gaseous CH2=CF, name: 1-fluorovinyl radical by binary-encounter-Bethe (BEB) theory on G0W0 levels//ωB97X-D3(BJ) (remark: not checked against measurements) -> Maxwellian EII rate coefficient at kT_e = 2 eV 9.1e-17 m³/s, Maxwellian EII rate coefficient at kT_e = 3 eV 8e-16 m³/s, Maxwellian EII rate coefficient at kT_e = 5 eV 5.6e-15 m³/s, Maxwellian EII rate coefficient at kT_e = 10 eV 3.2e-14 m³/s
gaseous PtO3, name: platinum trioxide by binary-encounter-Bethe (BEB) theory on Hartree-Fock orbitals with an ωB97M-V threshold (remark: not checked against measurements; its ionization threshold is unsure) -> Maxwellian EII rate coefficient at kT_e = 2 eV 7.5e-17 m³/s, Maxwellian EII rate coefficient at kT_e = 3 eV 7.6e-16 m³/s
gaseous BF3(OH2), name: aquatrifluoroboron by binary-encounter-Bethe (BEB) theory on G0W0 levels//ωB97X-D3(BJ) (remark: not checked against measurements) -> Maxwellian EII rate coefficient at kT_e = 2 eV 1.7e-17 m³/s, Maxwellian EII rate coefficient at kT_e = 3 eV 3e-16 m³/s, Maxwellian EII rate coefficient at kT_e = 5 eV 3.6e-15 m³/s, Maxwellian EII rate coefficient at kT_e = 10 eV 3e-14 m³/s
gaseous Hf(iPr)Cl3, name: trichloro(isopropyl)hafnium by binary-encounter-Bethe (BEB) theory on G0W0 levels//ωB97X-D3(BJ) (remark: not checked against measurements) -> Maxwellian EII rate coefficient at kT_e = 2 eV 4.4e-16 m³/s, Maxwellian EII rate coefficient at kT_e = 3 eV 4.2e-15 m³/s, Maxwellian EII rate coefficient at kT_e = 5 eV 3e-14 m³/s, Maxwellian EII rate coefficient at kT_e = 10 eV 1.6e-13 m³/s
gaseous CO, name: carbon monoxide by binary-encounter-Bethe (BEB) theory on G0W0 levels//ωB97X-D3(BJ) (remark: not checked against measurements) -> Maxwellian EII rate coefficient at kT_e = 2 eV 9e-18 m³/s, Maxwellian EII rate coefficient at kT_e = 3 eV 1.5e-16 m³/s, Maxwellian EII rate coefficient at kT_e = 5 eV 1.6e-15 m³/s, Maxwellian EII rate coefficient at kT_e = 10 eV 1.3e-14 m³/s
gaseous Ni(NH3), name: amminenickel by binary-encounter-Bethe (BEB) theory on G0W0 levels//ωB97X-D3(BJ) (remark: not checked against measurements; a ground state's spin is unsure; spin-contaminated) -> Maxwellian EII rate coefficient at kT_e = 2 eV 2.6e-15 m³/s, Maxwellian EII rate coefficient at kT_e = 3 eV 9.4e-15 m³/s, Maxwellian EII rate coefficient at kT_e = 5 eV 3.1e-14 m³/s, Maxwellian EII rate coefficient at kT_e = 10 eV 9.7e-14 m³/s
gaseous Ni(CO)2(PMe3), name: dicarbonyl(trimethylphosphine)nickel by binary-encounter-Bethe (BEB) theory on Hartree-Fock orbitals with an ωB97M-V threshold (remark: not checked against measurements; its ionization threshold is unsure) -> Maxwellian EII rate coefficient at kT_e = 2 eV 5.8e-16 m³/s, Maxwellian EII rate coefficient at kT_e = 3 eV 3.6e-15 m³/s
gaseous TiCl3(OPh), name: trichloro(phenoxo)titanium by binary-encounter-Bethe (BEB) theory on G0W0 levels//ωB97X-D3(BJ) (remark: not checked against measurements) -> Maxwellian EII rate coefficient at kT_e = 2 eV 6.4e-16 m³/s, Maxwellian EII rate coefficient at kT_e = 3 eV 5.5e-15 m³/s, Maxwellian EII rate coefficient at kT_e = 5 eV 3.7e-14 m³/s, Maxwellian EII rate coefficient at kT_e = 10 eV 2e-13 m³/s